Relaxed structures from a DFT study of these cases:
- an O vacancy with added F near the interface of amorphous ZrO2 on amorphous SiO2
- an O vacancy near the interface of amorphous ZrO2 on amorphous SiO2

They can include metastable forms and reference structures, such as a clean host or a free molecule. Learned potentials proposed many of the starting structures, and made any amorphous part.

A periodic cell (FO149Si35Zr40, net moment 1 μB), relaxed in r2SCAN:
225
Lattice="11 0 0 0 11 0 0 0 24.5741" pbc="T T T"
O 7.057 3.658 0.113
Zr 8.076 7.35 0.125
Si 8.031 2.339 0.198
Zr 3.273 10.747 0.233
O 0.759 8.646 0.473
O 1.235 3.269 0.554
O 7.066 1.208 0.917
Zr 4.351 7.595 0.912
O 9.353 2.776 1.065
Zr 10.639 4.656 1.164
O 1.57 0.263 1.289
O 6.278 7.994 1.278
Zr 10.784 10.271 1.288
O 8.752 5.748 1.351
O 9.049 8.674 1.469
Zr 7.308 10.062 1.535
O 3.965 0.85 1.868
O 3.367 9.23 1.925
O 9.097 0.145 2.039
Zr 2.248 2.138 2.104
O 4.186 3.319 2.447
O 0.604 5.956 2.354
O 3.444 6.686 2.486
Zr 5.693 1.927 2.666
O 7.424 2.962 2.949
O 5.85 10.787 2.928
O 0.283 1.648 3.033
Zr 7.845 4.955 3.045
O 0.248 9.123 3.017
Zr 9.328 1.927 3.162
O 9.83 4.169 3.232
Zr 1.706 7.664 3.289
O 1.747 3.655 3.439
O 7.625 9.217 3.411
O 5.909 5.441 3.522
Zr 3.713 10.462 3.541
Zr 3.894 4.983 3.641
Zr 9.409 8.307 3.599
O 2.623 1.084 3.987
O 8.286 6.631 4.149
O 8.283 0.625 4.45
Zr 0.354 5.074 4.421
O 5.478 1.705 4.643
O 10.958 7.148 4.622
O 2.758 8.808 4.567
O 2.228 6.034 4.662
Zr 6.708 10.215 4.917
Zr 1.181 2.09 5.065
O 10.027 2.436 5.266
O 4.708 10.247 5.251
O 3.916 3.91 5.367
O 7.575 4.408 5.371
Zr 6.606 6.293 5.53
O 6.206 8.264 5.466
O 9.339 9.02 5.54
O 0.341 0.228 5.659
O 4.565 6.321 5.683
O 1.296 3.965 5.9
Zr 9.296 0.398 6.189
O 10.152 5.319 6.155
Zr 4.205 8.416 6.233
Zr 4.531 2.218 6.351
Zr 8.938 3.697 6.61
Zr 9.927 7.302 6.619
O 2.486 1.674 6.685
Zr 2.833 5.241 6.684
O 7.388 10.667 6.796
O 7.959 6.695 7.092
Zr 1.036 10.144 7.172
O 8.476 1.854 7.295
O 0.661 8.135 7.326
O 2.969 9.835 7.262
O 4.962 0.621 7.573
O 6.039 2.906 7.633
O 3.232 7.083 7.627
O 10.025 10.407 7.873
O 3.498 3.732 7.997
O 5.151 8.818 7.988
O 0.091 2.969 8.179
O 1.352 5.505 8.158
Zr 6.847 0.988 8.326
O 5.714 5.78 8.461
Zr 1.919 2.295 8.622
O 8.836 4.269 8.578
O 1.278 0.316 8.815
O 9.943 6.636 8.874
Zr 3.963 10.493 8.998
Zr 7.792 6.083 9.122
Zr 1.726 7.364 9.102
Zr 5.209 3.919 9.301
Zr 10.838 4.642 9.291
Zr 4.874 7.465 9.419
O 3.526 1.476 9.64
O 3.16 8.731 9.718
O 6.043 10.534 9.682
O 8.49 1.048 9.79
O 6.919 7.743 9.868
Zr 10.274 10.727 9.863
O 0.412 8.878 9.951
O 6.06 2.18 10.179
O 3.378 6.195 10.167
O 6.93 4.544 10.29
O 1.458 3.576 10.431
Zr 8.062 2.873 10.702
O 0.829 6.196 10.725
O 9.027 9.347 10.816
Zr 10.144 7.573 10.868
O 9.898 3.723 11.002
Zr 7.015 9.488 11.044
O 4.09 3.814 11.096
O 0.01 0.962 11.179
F 8.664 6.135 11.153
O 5.131 8.398 11.444
O 3.937 10.716 11.456
Zr 4.277 1.797 11.571
Zr 2.562 5.119 11.622
Zr 0.3 2.672 12.033
Si 4.169 9.375 12.31
O 7.247 10.886 12.416
O 2.447 2.048 12.523
O 7.998 2.39 12.604
O 2.839 8.721 12.982
O 5.508 1.731 13.11
O 9.914 7.295 13.084
O 1.013 4.408 13.23
O 3.475 5.945 13.229
Si 7.044 1.243 13.253
O 7.36 8.229 13.28
O 5.109 9.725 13.628
O 0.356 1.895 13.916
Si 1.905 1.506 13.981
Si 8.472 7.276 13.967
O 2.121 10.933 14.082
Si 6.126 8.708 14.337
Si 2.223 9.375 14.337
O 7.832 5.865 14.363
O 9.682 4.116 14.498
O 0.739 8.775 14.534
Si 4.327 6.048 14.58
O 5.383 7.314 14.64
Si 10.754 7.547 14.566
Si 0.263 4.566 14.679
O 7.439 0.984 14.803
O 5.082 4.618 14.795
O 0.419 6.176 14.991
O 2.791 2.244 15.089
O 9.307 7.869 15.261
Si 8.431 4.701 15.358
O 6.977 9.462 15.494
O 3.099 9.143 15.667
O 7.214 3.779 15.914
O 3.474 6.262 15.963
Si 7.664 10.898 15.953
O 0.74 3.89 16.065
Si 5.594 3.876 16.147
O 9.232 10.921 16.401
O 4.947 2.412 16.455
Si 3.389 1.97 16.559
O 9.154 5.346 16.643
O 3.049 0.449 16.961
O 0.307 1.431 17.058
Si 3.331 9.876 17.097
O 6.928 0.305 17.327
Si 0.91 2.93 17.353
O 5.064 4.772 17.415
Si 4.177 6.143 17.423
Si 9.99 0.667 17.636
O 2.514 2.854 17.605
O 4.844 9.835 17.565
O 5.261 7.306 17.717
Si 8.944 5.709 18.193
O 2.457 9.058 18.175
Si 6.132 10.348 18.336
O 9.137 1.835 18.406
O 7.619 6.552 18.352
O 3.047 6.416 18.557
O 0.169 3.45 18.707
O 10.207 6.57 18.69
Si 6.432 7.483 18.815
O 6.946 9.013 18.757
O 10.325 10.572 18.785
O 8.729 4.359 19.042
Si 2.625 7.846 19.248
Si 9.683 3.092 19.285
O 5.848 0.189 19.676
O 1.213 7.652 19.94
Si 10.677 7.24 20.078
O 5.959 7.054 20.307
Si 9.829 10.197 20.288
O 3.702 8.314 20.38
O 9.841 8.588 20.424
O 8.331 10.729 20.577
Si 6.917 0.458 20.857
O 9.624 2.8 20.887
O 7.135 2.043 20.994
O 10.483 6.15 21.267
Si 4.759 7.493 21.311
O 10.833 10.911 21.344
Si 8.298 2.795 21.832
O 3.956 6.22 21.898
O 7.768 4.271 22.218
O 6.261 10.912 22.22
O 5.42 8.427 22.478
O 1.065 7.483 22.741
Si 0.382 0.317 22.804
O 0.955 1.852 22.799
Si 10.697 6.557 22.829
O 5.189 4.176 22.938
O 2.584 4.081 22.956
Si 3.865 5.106 23.09
O 1.676 10.258 23.106
O 8.51 2.001 23.243
Si 6.12 9.689 23.238
O 9.457 7.44 23.318
Si 6.682 4.59 23.392
Si 1.96 2.776 23.703
Si 1.59 8.654 23.688
O 6.765 6.13 23.791
O 10.843 5.333 23.879
O 10.386 0 24.007
O 3.171 8.613 24.039
O 7.514 9.339 23.991
O 3.095 1.758 24.259
O 3.892 5.91 24.486
O 5.238 10.181 24.523

A periodic cell (FO149Si35Zr40, charge +1), relaxed in HSE06:
225
Lattice="11 0 0 0 11 0 0 0 24.5741" pbc="T T T"
O 7.038 3.712 0.115
Zr 8.052 7.387 0.116
Si 7.999 2.398 0.224
Zr 3.296 10.788 0.264
O 0.756 8.739 0.491
O 1.222 3.294 0.576
Zr 4.343 7.613 0.927
O 7.044 1.279 0.972
O 9.313 2.834 1.107
Zr 10.636 4.67 1.169
O 6.251 8.027 1.246
O 1.607 0.299 1.307
Zr 10.798 10.371 1.3
O 9.028 8.756 1.403
O 8.744 5.873 1.489
Zr 7.265 10.108 1.501
O 3.977 0.898 1.917
O 9.057 0.163 2.021
O 3.381 9.27 1.957
Zr 2.242 2.146 2.112
O 0.663 5.915 2.326
O 3.464 6.706 2.518
O 4.194 3.384 2.558
Zr 5.676 1.974 2.75
O 0.216 1.57 3.005
O 7.396 3.04 3.019
O 0.223 9.142 2.973
O 5.84 10.814 2.969
Zr 9.28 1.922 3.138
Zr 7.904 5.007 3.164
O 9.832 4.175 3.252
Zr 1.693 7.696 3.271
O 7.551 9.162 3.326
Zr 9.36 8.317 3.42
O 1.637 3.564 3.465
Zr 3.724 10.483 3.556
Zr 3.981 5.074 3.722
O 5.977 5.506 3.659
O 2.569 1.052 3.988
O 8.346 6.677 4.327
O 8.208 0.624 4.414
Zr 0.398 5.053 4.365
O 10.948 7.166 4.459
O 2.741 8.797 4.572
O 5.373 1.707 4.693
O 2.219 6.02 4.667
Zr 6.706 10.134 4.888
Zr 1.136 2.04 5.04
O 9.999 2.372 5.245
O 9.273 9.11 5.338
O 4.705 10.186 5.27
O 3.875 3.892 5.407
O 7.628 4.439 5.495
O 6.19 8.21 5.527
O 4.526 6.302 5.647
O 0.285 0.207 5.691
Zr 6.578 6.252 5.669
O 1.254 3.917 5.893
Zr 9.213 0.416 6.145
O 10.182 5.352 6.051
Zr 4.175 8.383 6.225
Zr 9.846 7.359 6.262
Zr 4.457 2.194 6.409
Zr 9.069 3.685 6.608
O 2.421 1.63 6.709
Zr 2.762 5.162 6.666
O 7.322 10.698 6.754
O 8.082 6.783 7.127
Zr 0.893 10.146 7.219
O 8.403 1.884 7.263
O 0.449 8.097 7.253
O 3.193 7.006 7.544
O 2.809 9.671 7.452
O 4.894 0.552 7.631
O 5.913 2.876 7.684
O 9.88 10.359 7.823
O 3.423 3.693 8.038
O 5.111 8.726 8.006
O 1.229 5.554 8.123
O 0.076 3.042 8.195
Zr 6.781 0.992 8.309
O 5.811 5.759 8.255
O 8.884 4.316 8.528
Zr 1.863 2.246 8.624
O 0.982 0.404 8.777
Zr 1.723 7.431 8.865
Zr 7.777 6.011 9.014
Zr 4.02 10.349 9.061
Zr 5.125 3.989 9.358
Zr 10.856 4.644 9.39
Zr 4.933 7.362 9.465
O 3.38 1.293 9.65
O 9.713 6.468 9.635
O 6.095 10.44 9.695
O 8.435 1.076 9.752
O 3.222 8.494 9.783
O 0.465 8.928 9.787
Zr 10.136 10.804 9.808
O 6.972 7.569 9.976
O 3.802 5.795 10.069
O 5.994 2.196 10.163
O 6.93 4.585 10.292
O 1.407 3.578 10.459
O 1.117 6.312 10.608
Zr 7.983 2.856 10.728
O 9.09 9.261 10.807
O 9.83 3.711 11.029
Zr 10.503 7.737 11.019
Zr 7.055 9.386 11.089
O 10.877 0.952 11.173
O 4.021 3.645 11.153
O 3.894 10.576 11.409
O 5.152 8.339 11.452
Zr 4.192 1.668 11.558
Zr 2.625 5.082 11.587
Zr 0.262 2.632 12.059
F 8.938 6.57 12.341
Si 4.186 9.301 12.348
O 7.342 10.852 12.336
O 2.374 1.901 12.522
O 7.897 2.38 12.596
O 0.278 7.769 12.799
O 5.462 1.562 13.043
Si 7.015 1.159 13.219
O 0.966 4.351 13.188
O 3.481 5.882 13.193
O 7.276 8.192 13.22
O 2.93 8.687 13.163
O 5.196 9.749 13.573
Si 8.349 7.111 13.757
O 0.298 1.858 13.91
Si 1.836 1.418 14.007
O 1.992 10.847 14.149
Si 6.119 8.685 14.339
Si 0.083 7.577 14.377
O 9.603 4.158 14.485
O 7.699 5.878 14.508
Si 2.345 9.351 14.54
Si 0.209 4.543 14.643
Si 4.31 6.031 14.565
O 5.334 7.313 14.581
O 9.484 7.84 14.601
O 7.426 0.892 14.754
O 5.075 4.616 14.802
O 0.392 6.12 14.932
O 2.747 2.16 15.089
O 1.019 8.641 15.11
Si 8.393 4.71 15.426
O 7.007 9.382 15.495
O 3.422 9.316 15.739
O 3.465 6.286 15.938
O 0.66 3.833 16.014
O 7.191 3.768 15.976
Si 7.625 10.852 15.951
Si 5.571 3.897 16.174
O 4.894 2.452 16.461
O 9.162 10.907 16.473
Si 3.348 1.994 16.578
O 9.138 5.372 16.682
O 3.059 0.503 17.088
O 0.26 1.422 17.076
O 6.775 0.289 17.241
Si 3.348 9.938 17.233
Si 0.852 2.93 17.334
O 5.046 4.816 17.416
Si 4.185 6.201 17.397
O 2.455 2.908 17.574
O 5.294 7.352 17.646
Si 9.959 0.657 17.68
O 4.738 9.848 17.968
O 2.35 9.062 18.145
Si 8.911 5.708 18.239
O 7.588 6.55 18.398
Si 6.151 10.387 18.406
O 9.112 1.816 18.466
O 3.076 6.479 18.539
O 0.124 3.468 18.683
O 7.008 9.051 18.727
O 10.16 6.569 18.75
Si 6.426 7.54 18.787
O 10.32 10.572 18.824
O 8.69 4.346 19.06
Si 2.586 7.877 19.235
Si 9.665 3.097 19.306
O 5.986 0.281 19.714
O 1.201 7.611 19.947
Si 10.665 7.243 20.116
O 5.903 7.159 20.272
Si 9.873 10.211 20.341
O 3.627 8.369 20.389
O 9.872 8.607 20.484
O 8.4 10.758 20.698
Si 6.999 0.516 20.927
O 9.665 2.846 20.918
O 7.192 2.099 21.054
O 10.486 6.171 21.322
Si 4.713 7.567 21.29
O 10.913 10.928 21.361
Si 8.351 2.855 21.876
O 3.952 6.279 21.902
O 7.815 4.328 22.247
O 6.277 10.978 22.257
O 5.377 8.503 22.46
Si 0.445 0.366 22.81
O 1.023 1.895 22.8
O 1.064 7.529 22.793
O 5.206 4.233 22.904
Si 10.697 6.607 22.867
O 2.609 4.128 22.998
Si 3.886 5.159 23.084
O 1.731 10.309 23.139
Si 6.101 9.733 23.233
O 8.534 2.062 23.293
Si 6.691 4.633 23.382
O 9.453 7.481 23.353
Si 1.987 2.823 23.733
Si 1.598 8.71 23.719
O 6.78 6.168 23.788
O 10.815 5.385 23.928
O 10.448 0.078 24.019
O 7.485 9.359 23.99
O 3.173 8.655 24.095
O 3.105 1.815 24.342
O 3.929 5.953 24.486
O 5.25 10.246 24.537

A periodic cell (FO149Si35Zr40, net moment 1 μB), relaxed in HSE06:
225
Lattice="11 0 0 0 11 0 0 0 24.5741" pbc="T T T"
O 7.038 3.716 0.089
Zr 8.047 7.379 0.138
Si 7.989 2.398 0.216
Zr 3.315 10.794 0.251
O 0.766 8.773 0.539
O 1.226 3.287 0.572
Zr 4.328 7.61 0.925
O 7.022 1.287 0.951
O 9.299 2.828 1.102
Zr 10.618 4.651 1.182
O 6.237 8.018 1.219
O 1.634 0.306 1.28
O 9.021 8.763 1.397
Zr 10.805 10.43 1.369
O 8.727 5.898 1.545
Zr 7.252 10.112 1.491
O 3.981 0.911 1.912
O 3.424 9.293 1.931
O 9.007 0.164 2.013
Zr 2.231 2.131 2.116
O 0.669 5.874 2.315
O 3.449 6.711 2.512
O 4.162 3.399 2.571
Zr 5.657 1.984 2.757
O 0.164 1.449 2.945
O 7.376 3.048 3.023
O 0.199 9.148 2.994
O 5.845 10.818 2.971
Zr 9.252 1.911 3.147
Zr 7.9 5.013 3.243
O 9.818 4.151 3.252
Zr 1.66 7.679 3.277
O 7.513 9.118 3.3
Zr 9.331 8.294 3.403
O 1.547 3.486 3.467
Zr 3.735 10.477 3.553
Zr 3.988 5.095 3.743
O 5.971 5.506 3.718
O 2.536 1.019 3.968
O 8.187 0.609 4.405
Zr 0.391 5.013 4.375
O 8.347 6.678 4.382
O 10.924 7.137 4.418
O 2.747 8.781 4.538
O 5.324 1.714 4.68
O 2.197 6.007 4.655
Zr 6.711 10.082 4.891
Zr 1.132 1.992 5.07
O 10.007 2.345 5.231
O 9.234 9.114 5.308
O 4.713 10.161 5.262
O 3.867 3.906 5.406
O 7.651 4.433 5.526
O 6.173 8.165 5.551
O 4.473 6.31 5.659
O 0.292 0.171 5.761
Zr 6.539 6.21 5.783
O 1.259 3.896 5.886
O 10.18 5.334 6.049
Zr 9.213 0.382 6.131
Zr 9.821 7.338 6.231
Zr 4.143 8.377 6.234
Zr 4.453 2.214 6.419
O 2.436 1.654 6.697
Zr 9.105 3.657 6.654
Zr 2.747 5.178 6.687
O 7.298 10.686 6.741
O 8.088 6.794 7.141
O 8.401 1.862 7.236
O 0.43 8.049 7.191
Zr 0.827 10.09 7.331
O 2.78 9.683 7.451
O 4.884 0.56 7.62
O 3.215 6.996 7.609
O 5.924 2.877 7.681
O 9.795 10.35 7.827
O 3.432 3.706 8.032
O 5.097 8.75 7.992
O 0.054 3.088 8.145
O 1.207 5.559 8.099
O 5.848 5.761 8.154
Zr 6.777 0.987 8.294
Zr 1.843 2.266 8.616
O 8.852 4.28 8.568
O 0.898 0.503 8.766
Zr 1.669 7.457 8.911
Zr 7.796 6.03 9.021
Zr 4.014 10.344 9.046
Zr 5.127 3.991 9.359
Zr 10.866 4.66 9.395
Zr 4.903 7.348 9.425
O 3.353 1.271 9.632
O 9.74 6.485 9.557
O 0.467 9.081 9.601
O 8.416 1.125 9.735
O 6.085 10.456 9.684
O 3.209 8.489 9.797
Zr 10.097 10.797 9.823
O 6.937 7.568 9.94
O 3.886 5.743 10.082
O 5.978 2.204 10.162
O 6.904 4.615 10.29
O 1.401 3.515 10.432
O 1.169 6.195 10.616
Zr 7.987 2.889 10.7
O 9.029 9.253 10.73
Zr 10.562 7.778 10.946
O 9.842 3.705 11.039
O 4.006 3.607 11.143
Zr 7.045 9.377 11.065
O 10.817 0.896 11.254
O 5.144 8.308 11.434
O 3.901 10.558 11.403
Zr 4.209 1.644 11.531
Zr 2.628 5.049 11.588
Zr 0.263 2.595 12.043
F 8.998 6.499 12.308
Si 4.2 9.28 12.333
O 7.366 10.845 12.318
O 2.383 1.863 12.511
O 7.887 2.39 12.57
O 0.355 7.828 12.747
O 5.469 1.537 13.033
Si 7.029 1.154 13.188
O 1.001 4.317 13.17
O 3.492 5.88 13.187
O 7.304 8.152 13.167
O 2.956 8.686 13.176
O 5.234 9.722 13.544
Si 8.399 7.082 13.69
O 0.318 1.868 13.924
Si 1.85 1.41 14.001
O 1.987 10.84 14.178
Si 0.122 7.582 14.304
Si 6.166 8.658 14.295
O 9.627 4.138 14.485
O 7.736 5.874 14.479
Si 4.33 6.028 14.546
O 9.52 7.837 14.529
Si 2.36 9.343 14.544
Si 0.235 4.531 14.614
O 5.368 7.298 14.569
O 7.458 0.889 14.726
O 5.092 4.611 14.793
O 0.406 6.114 14.86
O 2.772 2.151 15.08
O 1.046 8.61 15.111
Si 8.418 4.715 15.409
O 7.057 9.362 15.447
O 3.44 9.319 15.745
O 3.489 6.29 15.924
Si 7.645 10.838 15.914
O 7.213 3.778 15.97
O 0.686 3.855 16.008
Si 5.592 3.9 16.165
O 4.914 2.457 16.461
O 9.17 10.9 16.476
Si 3.368 1.995 16.569
O 9.152 5.39 16.669
O 3.087 0.507 17.097
O 0.268 1.429 17.058
O 6.761 0.261 17.187
Si 3.357 9.938 17.236
Si 0.867 2.936 17.316
O 5.066 4.82 17.407
Si 4.21 6.208 17.38
O 2.469 2.907 17.563
O 5.327 7.35 17.627
Si 9.975 0.658 17.671
O 4.737 9.831 17.993
O 2.347 9.069 18.145
Si 8.931 5.711 18.228
O 7.617 6.559 18.413
Si 6.16 10.384 18.381
O 9.121 1.815 18.454
O 3.102 6.492 18.522
O 0.136 3.464 18.67
O 7.023 9.055 18.716
O 10.185 6.556 18.755
Si 6.443 7.543 18.781
O 10.354 10.589 18.826
O 8.701 4.342 19.038
Si 2.598 7.88 19.228
Si 9.675 3.095 19.293
O 6.014 0.304 19.673
O 1.224 7.587 19.952
Si 10.684 7.236 20.121
O 5.905 7.162 20.26
Si 9.893 10.216 20.338
O 3.636 8.377 20.381
O 9.899 8.61 20.466
O 8.412 10.753 20.67
Si 7.013 0.513 20.901
O 9.671 2.848 20.905
O 7.204 2.095 21.042
O 10.492 6.177 21.334
Si 4.715 7.566 21.282
O 10.903 10.929 21.384
Si 8.358 2.855 21.867
O 3.948 6.278 21.884
O 7.814 4.328 22.222
O 6.285 10.956 22.217
O 5.378 8.497 22.452
Si 0.436 0.367 22.839
O 1.014 1.896 22.803
O 1.043 7.538 22.833
O 5.207 4.239 22.878
Si 10.679 6.611 22.885
O 2.604 4.128 22.984
Si 3.883 5.158 23.07
O 1.723 10.31 23.147
Si 6.113 9.727 23.217
O 8.537 2.065 23.283
Si 6.693 4.638 23.36
O 9.432 7.486 23.35
Si 1.99 2.821 23.73
O 6.788 6.17 23.766
Si 1.583 8.722 23.754
O 10.779 5.382 23.939
O 7.49 9.353 23.978
O 10.451 0.087 24.056
O 3.169 8.655 24.089
O 3.123 1.816 24.308
O 3.926 5.95 24.47
O 5.266 10.262 24.51

A periodic cell (FO149Si35Zr40, charge -1), relaxed in HSE06:
225
Lattice="11 0 0 0 11 0 0 0 24.5741" pbc="T T T"
O 7.047 3.715 0.075
Si 7.994 2.392 0.21
Zr 8.057 7.365 0.162
Zr 3.337 10.803 0.227
O 1.257 3.266 0.564
O 0.79 8.784 0.57
O 7.019 1.284 0.928
Zr 4.335 7.617 0.916
O 9.304 2.817 1.094
O 1.659 0.315 1.237
Zr 10.619 4.628 1.185
O 6.248 8.005 1.215
O 9.025 8.757 1.403
Zr 10.818 10.467 1.41
Zr 7.256 10.111 1.491
O 8.738 5.884 1.554
O 3.987 0.923 1.897
O 3.462 9.306 1.903
O 8.987 0.162 2.017
Zr 2.226 2.115 2.131
O 0.687 5.838 2.301
O 3.455 6.718 2.493
O 4.149 3.406 2.575
Zr 5.654 1.992 2.761
O 0.143 1.364 2.878
O 7.384 3.039 3.017
O 0.201 9.156 3.005
O 5.86 10.834 2.965
Zr 9.255 1.899 3.167
O 9.825 4.131 3.248
Zr 7.913 5.005 3.279
Zr 1.653 7.665 3.267
O 7.511 9.116 3.3
Zr 9.333 8.297 3.41
O 1.501 3.427 3.476
Zr 3.75 10.469 3.539
Zr 4.012 5.114 3.743
O 5.988 5.51 3.716
O 2.521 0.989 3.954
O 8.211 0.603 4.427
Zr 0.403 4.986 4.38
O 8.36 6.682 4.391
O 10.925 7.116 4.39
O 2.77 8.77 4.493
O 2.203 5.997 4.632
O 5.326 1.729 4.676
Zr 6.729 10.084 4.901
Zr 1.16 1.963 5.116
O 10.044 2.338 5.223
O 4.731 10.16 5.241
O 9.248 9.114 5.307
O 3.893 3.92 5.393
O 7.673 4.437 5.524
O 4.477 6.321 5.644
O 6.19 8.162 5.553
O 0.322 0.164 5.824
Zr 6.546 6.213 5.818
O 1.289 3.896 5.887
O 10.194 5.321 6.043
Zr 9.248 0.354 6.164
Zr 9.834 7.323 6.226
Zr 4.145 8.39 6.226
Zr 4.49 2.245 6.442
O 2.48 1.69 6.69
Zr 9.129 3.642 6.678
Zr 2.77 5.181 6.686
O 7.309 10.678 6.75
O 8.1 6.81 7.146
O 8.427 1.852 7.233
O 0.461 7.986 7.153
O 2.812 9.717 7.373
Zr 0.821 10.033 7.413
O 4.903 0.578 7.597
O 3.235 7 7.607
O 5.966 2.886 7.711
O 9.778 10.316 7.851
O 3.474 3.721 8.016
O 5.105 8.768 7.971
O 0.039 3.106 8.123
O 1.241 5.52 8.111
O 5.864 5.776 8.123
Zr 6.807 0.977 8.311
Zr 1.835 2.282 8.612
O 8.854 4.309 8.563
O 0.959 0.527 8.76
Zr 1.679 7.413 8.933
Zr 7.81 6.067 9.038
Zr 3.997 10.371 9.001
Zr 5.136 4.004 9.376
Zr 10.851 4.676 9.399
Zr 4.887 7.361 9.398
O 9.764 6.528 9.525
O 0.533 9.068 9.478
O 3.377 1.304 9.619
O 6.039 10.479 9.683
O 8.366 1.144 9.759
O 3.208 8.518 9.762
O 6.886 7.57 9.941
Zr 10.145 10.638 9.899
O 3.869 5.757 10.074
O 5.952 2.227 10.199
O 6.91 4.63 10.279
O 1.397 3.512 10.423
O 1.147 6.197 10.623
Zr 7.98 2.872 10.706
O 8.899 9.152 10.751
Zr 10.56 7.877 10.95
O 9.844 3.694 11.029
Zr 6.982 9.394 11.084
O 3.992 3.625 11.16
O 10.805 0.855 11.29
O 5.095 8.296 11.447
O 3.875 10.571 11.416
Zr 4.217 1.651 11.52
Zr 2.606 5.055 11.586
Zr 0.259 2.565 12.012
F 8.998 6.518 12.313
Si 4.168 9.287 12.334
O 7.362 10.845 12.357
O 2.376 1.847 12.511
O 7.878 2.4 12.592
O 0.333 7.889 12.763
O 5.457 1.543 13.047
O 0.996 4.317 13.148
Si 7.019 1.164 13.201
O 3.472 5.891 13.196
O 7.279 8.151 13.183
O 2.923 8.704 13.188
O 5.209 9.722 13.547
Si 8.386 7.089 13.687
O 0.31 1.906 13.93
Si 1.832 1.415 13.997
O 1.913 10.842 14.208
Si 0.099 7.59 14.307
Si 6.145 8.665 14.301
O 9.613 4.131 14.483
O 7.727 5.875 14.476
O 9.498 7.839 14.548
Si 0.223 4.521 14.584
Si 4.311 6.037 14.55
O 5.348 7.307 14.594
Si 2.32 9.351 14.554
O 7.439 0.913 14.75
O 5.077 4.621 14.801
O 0.381 6.108 14.829
O 2.771 2.134 15.081
O 1.032 8.589 15.144
Si 8.411 4.719 15.404
O 7.03 9.379 15.456
O 3.413 9.343 15.747
O 3.473 6.29 15.935
Si 7.633 10.849 15.92
O 7.204 3.79 15.978
O 0.681 3.865 15.992
Si 5.584 3.907 16.166
O 4.908 2.463 16.466
O 9.165 10.897 16.476
Si 3.361 2 16.57
O 9.15 5.394 16.665
O 3.087 0.523 17.133
O 0.262 1.437 17.05
O 6.772 0.27 17.212
Si 3.349 9.95 17.239
Si 0.858 2.947 17.299
O 5.056 4.821 17.416
Si 4.203 6.209 17.384
O 2.459 2.922 17.554
O 5.326 7.346 17.631
Si 9.97 0.662 17.665
O 4.742 9.825 17.969
Si 8.936 5.716 18.222
O 2.347 9.081 18.159
O 9.114 1.821 18.443
O 7.628 6.573 18.411
Si 6.153 10.384 18.387
O 3.099 6.499 18.53
O 0.126 3.474 18.654
O 7.014 9.055 18.73
O 10.194 6.552 18.759
Si 6.442 7.54 18.783
O 10.358 10.602 18.828
O 8.695 4.348 19.032
Si 2.599 7.888 19.236
Si 9.669 3.1 19.282
O 5.988 0.295 19.685
O 1.226 7.597 19.962
Si 10.686 7.238 20.126
O 5.905 7.146 20.258
Si 9.888 10.22 20.336
O 3.647 8.382 20.382
O 9.895 8.613 20.456
O 8.4 10.751 20.647
Si 7.005 0.51 20.9
O 9.667 2.848 20.892
O 7.202 2.092 21.033
O 10.498 6.181 21.338
Si 4.72 7.562 21.284
O 10.88 10.93 21.397
Si 8.357 2.854 21.859
O 3.944 6.275 21.875
O 7.811 4.327 22.206
O 6.296 10.95 22.222
O 5.393 8.491 22.444
O 1.002 1.891 22.802
Si 0.425 0.361 22.854
O 5.211 4.243 22.869
Si 10.68 6.602 22.898
O 1.039 7.534 22.857
O 2.606 4.123 22.97
Si 3.882 5.155 23.064
O 1.71 10.301 23.139
Si 6.134 9.714 23.218
O 8.541 2.065 23.271
Si 6.697 4.64 23.354
O 9.431 7.474 23.358
Si 2.007 2.805 23.715
O 6.796 6.171 23.758
Si 1.583 8.724 23.773
O 10.778 5.361 23.935
O 7.51 9.34 23.972
O 10.447 0.083 24.076
O 3.177 8.657 24.07
O 3.163 1.792 24.223
O 3.926 5.95 24.459
O 5.287 10.244 24.509
